First-principles data

formula  symmetry  case  functional  remark  result
MgNi3O6  R3  -  r2SCAN+U  -  atomic volume 9.2 Å^3/atom
CsCr5Se8  C2/m  transition: Curie  PBE force theorem, Monte Carlo  -  magnetic ordering temperature T_C (force theorem) 250 K
RhHg  Pm-3m  -  r²SCAN  -  G-modulus 43 GPa; E 118 GPa
InBi  P4/nmm  non-spin-polarized  r²SCAN  -  ΔE_f -0.03 eV per atom
HfOS  P3m1  -  r2SCAN+rVV10  -  volumetric mass density 7.44 g/cm³; decomposition energy (negative if stable) 225 meV per atom; atomisation energy per atom 6.83 eV per atom
KLaIrH5  P4/nmm  -  HSE06  -  computed E_g (direct) 0.71 eV
BaAg2Sc2S5  P4/mmm  -  r²SCAN  -  ΔE_f -1.49 eV per atom
CN2S2Cl2  P-1  -  r2SCAN+D4  -  computed E_g (direct) 1.91 eV
NaCrVF6  P312  -  r2SCAN+U  -  volumetric mass density 3.45 g/cm³
Mn4B3C  Pm  -  PBE  -  maximum magnetic moment on an individual atom 1.84 μ_B; saturation magnetization 1.31 T; magnitude of the spin polarization at the Fermi level 46 %; magnetic energy difference ΔE = E_other − E_FM (lowest-energy other order) 60 meV per magnetic atom
Cr2TiO4F2  P42/mnm  -  PBE  -  maximum magnetic moment on an individual atom 2.28 μ_B; saturation magnetization 0.00 T; magnetic energy difference ΔE = E_other − E_FM (lowest-energy other order) -9 meV per magnetic atom
W3FeB3  Cmcm  -  r²SCAN  -  atomic volume 10.3 Å^3/atom
TiW4C5  R-3m  -  PBE  -  ΔE_f -0.27 eV per atom
IrSeBr  P63mc  -  r2SCAN+rVV10  -  volumetric mass density 8.53 g/cm³; decomposition energy (negative if stable) 45 meV per atom; atomisation energy per atom 4.26 eV per atom
NdMg2Pt3Ga3  Amm2  -  r²SCAN  4f levels left out  computed E_g 0.00 eV
KYMgCl6  P312  -  a learned potential, harmonic, on a structure that the potential relaxed and DFT didn't  -  lowest zone-center optical phonon frequency (MLIP, imaginary shown as negative) -31 cm⁻¹; maximum phonon frequency at Γ from a machine-learned interatomic potential (no NAC) 287 cm⁻¹; minimum phonon frequency over cell-doubling q-points with a machine-learned interatomic potential (negative values denote imaginary frequencies) -13 cm⁻¹; largest imaginary phonon frequency from a machine-learning potential (given as negative, 0 if none) -31 cm⁻¹; MLIP maximum phonon frequency 329 cm⁻¹
Cs2PtSb2  Cmcm  -  HSEsol  -  computed E_g (direct) 1.68 eV; volumetric mass density 5.68 g/cm³
orthorhombic Ta3N5  -  -  r²SCAN  -  net magnetization 0.00 μB per atom
Ti3Mo3Si2B  P-62m  -  r²SCAN  -  G-modulus 106 GPa; E 271 GPa
Sr2SiS4  I-42d  -  PBE  -  net magnetization 0.00 μB per atom
NaHf2VF11  C2/m  -  PBE  -  net magnetization 0.00 μB per atom
CsInO2  P4/nmm  -  r²SCAN  -  ΔE_f -1.62 eV per atom
FePdOCl3  Pm  -  r2SCAN+U+rVV10  -  atomic volume 18.6 Å^3/atom
B2 ZrPd  -  -  PBE  -  net magnetization 0.00 μB per atom
KTl3CrF5  R-3m  -  r2SCAN+U  -  atomic volume 20.4 Å^3/atom
CrVMoO7  P-1  -  r2SCAN+U  -  maximum magnetic moment on an individual atom 2.34 μ_B; saturation magnetization 0.00 T; magnetic energy difference ΔE = E_other − E_FM (lowest-energy other order) -5 meV per magnetic atom
Cs5AuSe2  P4/nmm  -  r²SCAN  -  ΔE_f -1.04 eV per atom
BaNb3Sn5  P6/mmm  no spin  r²SCAN  -  K_0 86 GPa
SrGa2Se4  P4/nbm  -  PBE  -  ΔE_f -1.05 eV per atom
GdAgIn  P-62m  -  r²SCAN  -  net magnetization 2.47 μB per atom
ThGeF8  Pm  -  PET-MAD, harmonic, on a structure that the potential relaxed and DFT didn't  -  lowest zone-center optical phonon frequency (MLIP, imaginary shown as negative) 46 cm⁻¹; maximum phonon frequency at Γ from a machine-learned interatomic potential (no NAC) 737 cm⁻¹; minimum phonon frequency over cell-doubling q-points with a machine-learned interatomic potential (negative values denote imaginary frequencies) -50 cm⁻¹; largest imaginary phonon frequency from a machine-learning potential (given as negative, 0 if none) -50 cm⁻¹; MLIP maximum phonon frequency 749 cm⁻¹
Eu2Pd2Cd  Immm  -  r²SCAN  -  K_0 63 GPa